Computed values

formula; space group; case; functional; remark; result
amorphous In-Ga-Zn-O (In:Ga:Zn = 1:1:4); -; O atom (neighbours Zn at 1.97 Å (which has 4 O), Zn at 1.99 Å (4 O), Zn at 2.01 Å (4 O), Zn at 2.03 Å (4 O)), defect-free, quenched sample 3, 1 eV broadening, energy scale calibrated to ZnO's measured peak; r²SCAN with a full core hole; "not checked against measurements; a learned potential made the glass"; "O K-edge XANES peak height (absolute cross section, peak 1 of 2) 1.45 Mb; peak absorption cross section at the oxygen K edge (2nd peak out of 2) 0.48 Mb"
Si(100)-2×1:H, with a single H on every dimer atom; -; reaction Si3H8 → SiH(SiH3)2* + H* (opening one of the surface's Si-Si bonds), 1.18 nm² cell, gas at 10 Pa; transition-state theory on HSE06-D3(BJ)//r²SCAN+rVV10; "r2SCAN+rVV10 missed its lab check on sticking probabilities; with estimated vibrations"; log k (base 10, k in s⁻¹) for the surface reaction from the adsorbed state at 250 °C -8.6
wurtzite AlN with Sc on 33.3% of the cation sites; -; (0001) film at +2% biaxial strain, one quasi-random Al32Sc16N48 cell, lowest unconstrained path found for polarization reversal in 48 formula units; HSE06 on r²SCAN+rVV10 geometries; -; calculated E_gap (at the transition state) 3.7 eV
orthorhombic NiSi; Pnma, No. 62; O atoms dispersed at random in the lattice interstices, 3.1 per 100 lattice sites; DFT-PBEsol; a cell changed shape, which a film might not allow; "typical nearest-neighbour O–O separation 4.02 angstrom; typical separation of O from its nearest Ni neighbour 2.02 angstrom; typical separation of O from its nearest Si neighbour 1.70 angstrom; typical nearest-neighbour Ni–Ni separation 2.59 angstrom; typical separation of Ni from its nearest Si neighbour 2.27 angstrom; typical nearest-neighbour Si–Si separation 2.65 angstrom"
cubic BN; F-43m, No. 216; vacancy on the boron sublattice (VB), charge -1, spin 1, about Cs symmetry, nucleus: B with 4 N at 1.51 to 1.58 Å, 1.51 Å from the atom with the most spin, mean of 2 alike; r²SCAN on HSE06 geometries; -; "e²qQ/h for ¹¹B -0.48 MHz; Voronoi atomic spin population ρ -0.009 electrons"
bare Cu(111); -; "reaction [C8H17S]* + Hf(NMe2)4 → NMe2* + [C8H17S]Hf(NMe2)3 (Hf(NMe2)4 = tetrakis(dimethylamido)hafnium) at a full inhibitor layer of 1-octanethiol (bound by OctSH → C8H17S* + ½ H2; 6.1 per nm²), less one molecule per cell,, 1.48 nm² cell, gas at 10 Pa"; transition-state theory on r²SCAN+rVV10; "not checked against measurements; from a constrained structure, not a true saddle; with estimated vibrations"; "base-10 logarithm of the Arrhenius A factor for reaction from the adsorbed precursor state in s⁻¹ at 250 °C 9.9; log k (base 10, k in s⁻¹) for the surface reaction from the adsorbed state at 250 °C -43.7"
the reaction CCHCHC(C)O* → CCHCHCC* + O* on Ir(211); -; -; rev-vdW-DF2; "this method missed its lab check; the barrier may be far too high, as the path may not begin at the reactant's lowest pose"; forward barrier Ea,fwd, referenced to the adsorbed reactant 1.53 eV
Mg in place of Zn paired with Mg in place of Zn at the 180° domain wall on (21-30) in wurtzite ZnO; -; an IDB* with a kink every 2½ cells, whose step moves those kinks, charge 0, defect at (0.333, 0.667, 0) and (-0.333, 0.333, -0.5) of the non-polar parent's cell, one defect per 89 Å² of wall; r²SCAN on r²SCAN+rVV10 geometries; not checked against measurements; "defect–domain-wall binding energy (positive = attractive) 0.024 eV; absolute domain-to-domain energy difference of the defect 0.000 eV"
transformation of H3PO4 + GeF(OH)2(OSiH3) into P(O)(OH)2(OGeF(OH)2) + SiH3(OH) with H2O as the solvent; -; undissociated molecules at 1 mol/L in pure water, no explicit solvent; DLPNO-CCSD(T)/CBS//B3LYP-D4 plus ωB97M-V/SMD solvation; checked against only a few measurements; reaction free energy at 25 °C 8.2 kJ/mol
polar orthorhombic (Pca21) HfO2 with Y on 6.25% of the cation sites, compensating vacancies on 1.56% of the O sites and uncompensated vacancies on 3.12% of the O sites; -; stress-free, one quasi-random Hf30Y2O61 cell, uniform polarization reversal with oxygen crossing the cation planes, through Pbcm; DFT-PBEsol; "not checked against measurements; an electronic state is unsure"; "transition-state energy for polarization switching, relative to the initial polar state 156.3 meV per formula unit; relative energy of the reversed state (initial state = 0, dopants not redistributed) 17.7 meV per formula unit; spontaneous polarization Ps (half the switched charge along c) 66.0 μC/cm²"
β-Si3N4; P63/m; B on Si's site next to a vacancy of N, charge -1, spin 1/2, on the N site with 3 Si at a mean 1.73 Å, about Cs symmetry, nucleus: N with 3 Si at 1.71 to 1.81 Å, 1.81 Å from the atom with the most spin, mean of 2 alike; r²SCAN on HSE06 geometries; "this charge is never the stable one; in a test radical the isotropic part was over 25% off the all-electron value"; "¹⁴N Fermi contact hyperfine constant 9.33 MHz; ¹⁴N anisotropic hyperfine constant b (A∥ = a + 2b) 0.55 MHz"
wurtzite AlN with 33.3% Ca and 16.7% Ta on the cation sublattice; -; stress-free, one quasi-random Al24Ca16Ta8N48 cell, single domain; r²SCAN+rVV10; "not checked against measurements; functionals disagree widely"; piezoelectric constant e33 2.10 C m⁻²
In2O3 (Ia-3) with Tl on 3.12% of the In sites (9.5×10²⁰ cm⁻³); -; periodic array of neutral dopants, site beside 6 O, at the undoped r2SCAN lattice, site symmetry 2, no spin-orbit coupling; HSE06 on r²SCAN geometries; "this method missed its lab check; another form is close in energy, and other methods may prefer it; other states lie between the host-like edges"; calculated doping-induced change in the separation of the host-like conduction and valence band edges -0.078 eV
aqueous cleavage of the Si-O bond of Si((CH2)3NH2)(OH)2-OSiH3 (a cluster model of a low-k film or a silane's monolayer) by HF with H3O⁺; -; 3 further explicit waters, etchant at 1 mol/L, its parts already together, associative path; PBE0-D3(BJ)/SMD//B3LYP-D4; this method missed its lab check; "activation free energy at 25 °C (largest rise from the reactants or any earlier minimum) 47.9 kJ/mol; log10 of the reaction rate per bond in 1/s from the Eyring equation at 25 °C with the preassociated etchant complex at 1 M 4.4"
bare W(110); -; "C atom (in C8H23HfN4; bonded to 2 H and N, and to 3 W of the surface) of reacted Hf(NMe2)4 (split into C8H23HfN4 (on W) and H (on W)), coverage 0.88 per nm²"; r²SCAN ΔSCF on r²SCAN+rVV10 geometries; "not checked against measurements; other products may be lower"; "chemical shift of the carbon 1s binding energy relative to C with 3 H and one N as neighbours in TDMAH vapour, with the surface's pre-adsorption work function added -0.48 eV; ΔBE_initial(C 1s) vs. C bonded to 3 H and N in Hf(NMe2)4(g), with Φ of the adsorbate-free surface added 2.81 eV; final-state (screening) part of the C 1s shift (relative to C bonded to 3 H and N in gaseous Hf(NMe2)4, after adding the adsorbate-free surface's work function) -3.29 eV"
a-InGaZnO4 (low density, 5.24 g/cc); -; "Ga atom (bonded to 4 O; 2.43 Å from the defect) at interstitial H (charge -1; as a hydroxyl; nearest metals Ga at 2.4 Å, Zn at 2.5 Å, Zn at 2.5 Å, In at 2.6 Å and In at 3.1 Å)"; DFT-r2SCAN; "not checked against measurements; a learned potential made the glass; metals trap two of the electrons, and in HSE06 such forms are almost never as stable as charge +1; includes a lasting rearrangement of the glass; without the cell's charged background, about 0.2 eV higher per unit of positive charge; with the core hole its sign may differ"; "initial-state chemical shift of the Ga 1s binding energy from its mean in the defect-free film -0.07 eV; initial-state Ga 1s core-level shift (CLS) from the same atom's binding energy in the pristine structure -0.15 eV"
short-circuited Pt(001)/PbTiO3(001)/Pt(001) capacitor with a tetragonal P4mm film; -; 17 cation planes thick, ending in TiO2, at -3% biaxial strain, fcc Pt strained to fit the film, abrupt single-domain model; r²SCAN+rVV10; not checked against measurements; normal component of the electric field within the film (negative if directed against the polarisation) 0.5 MV/cm
InP(110) surface carrying 4.1 adsorbed chlorine atoms per nm², with no adsorbates beforehand; -; 1.47 nm² cell; rev-vdW-DF2//r²SCAN+rVV10; "a rebuilt layer, which a real surface needn't reach; r2SCAN+rVV10 missed its lab check on level shifts"; modification-induced vacuum level shift, measured against the potential deep inside the slab 1.27 eV
a-In-Zn-O (cation ratio In:Zn = 5:1); -; "In atom (with a share of the trapped electrons; neighbours O at 2.16, 2.19 and 2.25 Å; nearest metal In at 3.01 Å; 1.9 Å from the defect) at an O vacancy (charge 0; the missing O was bonded to 3 In; nearest metals In at 1.9 Å, In at 2.5 Å, In at 2.5 Å, In at 3.1 Å and In at 3.3 Å)"; r²SCAN ΔSCF; "not checked against measurements; a learned potential made the glass; it may ionize in a larger cell"; core-electron binding energy shift ΔCEBE of In 3d from the In mean in the defect-free film -0.34 eV
vacancy-compensated Pbcn-HfO2 containing 6.25 at.% La and 6.25 at.% Sc on a cation basis with 3.12% of its O sites empty; -; stress-free, one quasi-random Hf28La2Sc2O62 cell; DFT-r2SCAN; not checked against measurements; E − E_Pca2_1 33.7 meV per formula unit
the reaction cyclo[C(CH2CH2)CH(O)CHCHCHCH]* → cyclo[C(CH2CH)CH(O)CHCHCHCH]* + H* on Ru(10-11); -; -; harmonic transition-state theory on optB88-vdW//rev-vdW-DF2; the same calculation in rev-vdW-DF2 missed its lab check on barriers; "log10 kf(200 °C) in s⁻¹ 10.7; log10 kf(300 °C) in s⁻¹ 11.2; log10 kf(400 °C) in s⁻¹ 11.5; log10 of the backward rate constant in site⁻¹ s⁻¹ at 300 °C and unit coverages 7.5"
neutral Sn atom interacting with a neutral Cs atom in vacuum; -; lowest electronic state found, relative to the separate atoms; scalar-relativistic MP2; not checked against measurements; "interaction energy ΔE_int at 1 Å 321.7 eV; interaction energy ΔE_int at 1.1 Å 211.4 eV; interaction energy ΔE_int at 1.2 Å 142.7 eV; interaction energy ΔE_int at 1.3 Å 98.64 eV; interaction energy ΔE_int at 1.4 Å 69.26 eV; interaction energy ΔE_int at 1.5 Å 49.04 eV"
substrate-free Hf0.5Zr0.5O2 film with a thickness of 8 cation layers, cut parallel to the (110) plane of the polar Pca21 crystal; -; polar axis c, Hf and Zr in alternate planes, at +1.5% biaxial strain, bare; LDA on r²SCAN+rVV10 geometries; not checked against measurements; "surface energy (mean of both faces, relative to the equally strained crystal) 1.7 J/m^2; total energy minus that of the strain-free bulk P21/c structure 592.2 meV per cation; energy of the corresponding bulk at the same strain with respect to unstrained monoclinic (P21/c) bulk 87.0 meV per cation; magnitude of the vacuum-level step across the film 0.00 eV"
amorphous Ga-Zn oxide (Ga:Zn = 1:5); -; "Ga atom (neighbours O at 1.84, 1.86, 1.86 and 1.87 Å; nearest metal Zn at 3.00 Å; 4.69 Å from the defect) at an O vacancy (charge +1; the missing O was bonded to 1 Ga and 2 Zn; nearest metals Zn at 1.5 Å, Zn at 1.8 Å, Ga at 2.9 Å, Zn at 3.0 Å and Zn at 3.5 Å)"; DFT-r2SCAN; "not checked against measurements; a learned potential made the glass; it may ionize in a larger cell; this method's Ga and In couplings were 30 to 70% too small in two measured radicals; the isotropic part lacks core polarization; this form is never the stable one in HSE06"; "isotropic component of the ⁶⁹Ga hyperfine coupling tensor 182 MHz; principal hyperfine parameter Aii(⁶⁹Ga), smallest by absolute value 176 MHz; principal ⁶⁹Ga HFCC (middle in magnitude) 176 MHz; largest-magnitude principal value of the ⁶⁹Ga hyperfine tensor 194 MHz"
polar orthorhombic (Pca21) Hf0.5Zr0.5O2 with Be on 6.25% of the cation sites and compensating vacancies on 3.12% of the O sites; -; stress-free, one quasi-random Hf15Zr15Be2O62 cell; r²SCAN+rVV10; not checked against measurements; orientationally averaged ε∞ 4.71
Pt(111) without adsorbates; -; one impact of a neutral 4 eV Xe atom, incident at 45° from the normal, on a line that passes 1.59 Å from Pt at the top and 1.69 Å from Pt at the top, slab at 0 K, depths below the host's highest atom, negative above it; r²SCAN molecular dynamics; one trajectory, not a mean; "projectile kinetic energy Ek at time 1.3 fs 4.07 eV; projectile kinetic energy Ek at time 27.2 fs 4.10 eV; projectile kinetic energy Ek at time 53.6 fs 4.11 eV; projectile kinetic energy Ek at time 80.2 fs 3.97 eV; projectile kinetic energy Ek at time 107.7 fs 3.50 eV; projectile kinetic energy Ek at time 137.3 fs 2.35 eV"
the gas-phase dissociative electron attachment e⁻ + Ir(PF3) → Ir⁻ + PF3; -; -; CCSD(T)//ωB97X-D3(BJ); not checked against measurements; thermochemical threshold at 0 K 1.01 eV
Y_Hf–V_O complex at the 180° (100) domain wall in orthorhombic Pca2_1 HfO2; -; with the tetragonal pattern reversed and the polar layers in register, charge +1, defect at (0, 0, 0) and (-0.25, -0.25, 0.25) of the non-polar parent's cell, 3-fold O site, one defect per 51 Å² of wall; r²SCAN+rVV10; "not checked against measurements; the wall slides freely from some places; the wall is held partway through a step, so it depends on the defects' spacing; uncorrected for its images' field, which can attract the wall"; defect–domain-wall binding energy (positive = attractive) 1.137 eV
pristine Cu(111) compared to a-Al2O3 with a surface OH density of 7.2 per nm²; -; initial uptake of trimethylaluminium with no inhibitor, precursor at 10 Pa; transition-state theory on r²SCAN+rVV10 (no better than guessing on published processes); "this method missed its lab check on sticking probabilities; first steps on ideal surfaces, not a film's selectivity; one patch of a glass that a learned potential made; the limits are for a further step that takes 1 s or no time; the slab has a lower form; this approach missed its lab check on selectivity; uptake on Cu(111) may be too high"; "lower bound on log10 of the ratio of uptake rates, Cu(111) to Al2O3, at 150 °C -2.6; lower bound on log10 of the ratio of uptake rates, Cu(111) to Al2O3, at 250 °C -3.0; lower bound on log10 of the ratio of uptake rates, Cu(111) to Al2O3, at 350 °C -3.2; upper limit of the log10 uptake-rate ratio Cu(111)/Al2O3 at 150 °C 0.0; upper limit of the log10 uptake-rate ratio Cu(111)/Al2O3 at 250 °C 0.0; upper limit of the log10 uptake-rate ratio Cu(111)/Al2O3 at 350 °C 0.0"
dried amorphous SiO2, with strained, exposed Si and 1.4 free OH per nm²; -; N atom (bonded to H, C and N) of intact adsorbed 1,2,4-triazole, coverage 0.69 per nm²; r²SCAN on r²SCAN+rVV10 geometries; "one small patch, and a learned potential made the glass; the surface is metastable, as it has a lower form; less sure, as electrons probably drifted into a level that the hole pulls down"; "QTAIM charge of N in the presence of the core hole, including the hole's charge -0.95 e; Bader electron gain ΔN of the adsorbate in response to core ionization (overestimates the transferred charge) 0.14"
gas-phase dissociative electron attachment e⁻ + PhCN → Ph⁻ + CN; -; parent molecule: benzonitrile; PBE0-D3(BJ)//ωB97X-D3(BJ); not checked against measurements; thermochemical threshold at 0 K 4.97 eV
MoO2Cl2* on hexagonal La2O3(0001) hydroxylated to 10.0 OH per nm²; -; coverage 0.83 per nm², intact; HSE06-D3//r²SCAN+rVV10; "not checked against measurements; partly dissociated, with a bond stretched by over 18%; one of several forms of this termination; the surface is metastable, as it has a lower form; a bond of the surface opens"; ΔE_ads (negative means binding) -3.30 eV